Simulation summary

FeIr2 (space group P-3m1), spins up-up-down | LDA | net moment: 0.1 μB per atom
hexagonal Laves phase Mn2Co3Ge (space group P63/mmc), -0.5% biaxial strain in the (11-20) plane | r²SCAN | net moment: 2.1 μB per atom
Mn5Ir4 (space group I4/mmm), at 12 GPa | GGA-PBEsol (remark: not the ground state) | net moment: 0.1 μB per atom
AgCoTiO4 (space group Pnma) | r²SCAN | net moment: 0.0 μB per atom